Calculations on La2Zn17 (R-3m, #166) with RPBE (remark: −2.06 eV on another face) yield a DFT (RPBE) adsorption energy for S* of -1.69 eV. Calculations on the (310) facet of AgAu2InSb2 (Cmcm, #63) with RPBE (remark: relaxed again to a volume 8% larger than its try's) yield a DFT (RPBE) adsorption energy for S* of -0.09 eV. Calculations on the (112) facet of SmRhIn2 (Cmcm, #63) with RPBE yield a DFT (RPBE) adsorption energy for S* of -1.40 eV. With RPBE, we obtain for the (110) facet of NiPt2Zn (Cmmm, #65) (slab: large) a DFT (RPBE) adsorption energy for S* of -1.52 eV.